Task: estimate the PBEsol+DMFT result for a neutral Mg monovacancy (site 1 of 4) in Mg$_{7}$NiO$_{8}$ (space group No. 123) (32-atom cell).
Answer: largest lasting moment of a d shell in the paramagnet 0.882 μB and largest instantaneous moment of a d shell 1.478 μB

Q: What does r2SCAN meta-GGA give for ordered Cs$_{0.6}$Li$_{0.4}$Br (space group No. 8)?
A: The lattice constant a is 7.570 Å, the lattice constant b is 25.33 Å and the lattice constant c is 4.400 Å.